Calculated properties

Within DFT-PBEsol, the (010) surface of TaNb2C3 in Immm (6.7 Å film) is found to have a γ_surf of 1.76 J m-2.

The (101) surface plane of CuO (copper(II) oxide) in P42/mmc (d_slab = 7.6 Å) was studied in BLYP, where its γ_surf equals 0.64 J m-2.

Within DFT-PBEsol, the (110) surface plane of ZnCo2Ge in Fm-3m (d_slab = 4.0 Å) is found to have a γ_surf of 1.74 J m-2.

The (001) surface plane of rock-salt barium monoxide (d_slab = 8.2 Å) was studied in DFT-PBEsol, where its γ_surf equals 0.40 J m-2.

The (100) surface of WMoC2 in Imm2 (4.4 Å film) was studied in DFT-PBE, where its γ_surf equals 3.58 J m-2.

The (0001) surface of Sc2O3 in R-3c (4.8 Å film) was studied in rigid-ion Morse (force field), where its γ_surf equals 1.83 J m-2.

The (0001) surface plane of β-germanium(IV) nitride (d_slab = 6.2 Å) was studied in DFT-PBE (remark: doubtful: it includes the strain energy of another functional's geometry), where its γ_surf equals 1.80 J m-2.

The (111) surface of L12 FeNi3 in Pm-3m (8.1 Å film) was studied in DFT-PBEsol, where its γ_surf equals 2.35 J m-2.

Within PET-MAD-S 1.6 (machine-learned potential), the (10-10) surface of wurtzite InSb in P63mc (4.0 Å film) is found to have a γ_surf of 0.34 J m-2.

Within DFT-PBE, the (110) surface plane of SnSeS in Imma (d_slab = 10.6 Å) (remark: doubtful: it includes the strain energy of another functional's geometry) is found to have a γ_surf of 0.23 J m-2.

Within PET-MAD-S 1.6 (machine-learned potential), the (11-20) surface plane of PbGe2C in P-6m2 (d_slab = 9.8 Å) is found to have a γ_surf of 0.82 J m-2.

Within DFT-PBEsol, the (001) surface plane of B1 hafnium monocarbide (d_slab = 16.1 Å) is found to have a γ_surf of 1.96 J m-2. As measured, HfC (phase not stated) has a mean surface energy of 2.13 J/m² (1723 K, multiphase equilibrium).

The (100) surface plane of AlInP2 in P-4m2 (d_slab = 18.0 Å) was studied in PET-OMat-S+D3(BJ) (machine-learned potential), where its γ_surf equals 0.95 J m-2.

Within BLYP, the (010) surface plane of M-yttrium orthotantalate in C2/c (d_slab = 11.1 Å) (remark: doubtful: it includes the strain energy of another functional's geometry) is found to have a γ_surf of 1.09 J m-2.

Within DFT (LDA), the (010) surface plane of monoclinic dicopper tin trisulfide (d_slab = 11.3 Å) is found to have a γ_surf of 0.63 J m-2.

The (100) surface plane of Ni2CeGe2 in I4/mmm (d_slab = 4.1 Å) was studied in SevenNet-0 (machine-learned potential), where its γ_surf equals 0.91 J m-2.

The (111) surface plane of β1-trinickel silicide (d_slab = 8.1 Å) was studied in PET-MAD-S 1.6 (machine-learned potential), where its γ_surf equals 2.14 J m-2.

Within PET-MAD-S 1.6 (machine-learned potential), the (110) surface plane of TaTiSi4 in C2/m (d_slab = 6.8 Å) is found to have a γ_surf of 2.17 J m-2.

The (010) surface plane of GaIn3As2Sb2 in Cm (d_slab = 11.0 Å) was studied in DFT-r2SCAN, where its γ_surf equals 0.50 J m-2.

Within vdW-DF-C09, the (11-20) surface of Mg3ZnO4 in R-3m (7.5 Å film) (remark: doubtful: it includes the strain energy of another functional's geometry) is found to have a γ_surf of 2.55 J m-2.

The (11-20) surface plane of LiGaTe2 (lithium gallium ditelluride) in R3m (d_slab = 19.8 Å) was studied in DFT-r2SCAN (remark: doubtful: it includes the strain energy of another functional's geometry), where its γ_surf equals 0.16 J m-2.

Within DFT-PBE, the (001) surface of Au in Fm-3m (6.2 Å film) is found to have a γ_surf of 0.91 J m-2. Experiment gives Au (fcc, Fm-3m) a mean surface energy of 1.4 J/m² (solid surface tension).

The (100) surface plane of MnBaGe in P4/nmm (d_slab = 3.9 Å) was studied in SevenNet-l3i5 (machine-learned potential), where its γ_surf equals 0.59 J m-2.

Within PET-OMat-S (machine-learned potential), the (010) surface plane of Ge5STe4 in Cm (d_slab = 4.1 Å) is found to have a γ_surf of 0.18 J m-2.

Within DFT-PBE, the (001) surface plane of Sc2AlN3 in I4/mmm (d_slab = 19.6 Å) is found to have a γ_surf of 0.89 J m-2.

The (100) surface of TiCuAl2 in Imm2 (4.1 Å film) was studied in EAM (force field), where its γ_surf equals 1.42 J m-2.

Within DFT-PBE, the (110) surface plane of AlNiCoTi in P4mm (d_slab = 8.4 Å) is found to have a γ_surf of 1.55 J m-2.

Within rigid-ion Morse (force field), the (001) surface plane of orthorhombic strontium tin oxide in Pnma (d_slab = 5.8 Å) is found to have a γ_surf of 1.56 J m-2.

Within WC, the (100) surface plane of rutile germanium oxide (d_slab = 6.7 Å) (remark: doubtful: it includes the strain energy of another functional's geometry) is found to have a γ_surf of 1.01 J m-2.

The (11-20) surface of InGaNAs in P3m1 (7.5 Å film) was studied in DFT (LDA) (remark: doubtful: it includes the strain energy of another functional's geometry), where its γ_surf equals 0.65 J m-2.

Within DFT-PBEsol, the (11-20) surface of Hf2CN in R-3m (4.8 Å film) is found to have a γ_surf of 3.65 J m-2.

The (11-20) surface of TiNiSi4 in R-3m (3.6 Å film) was studied in DFT-PBE (remark: doubtful: it includes the strain energy of another functional's geometry), where its γ_surf equals 1.41 J m-2.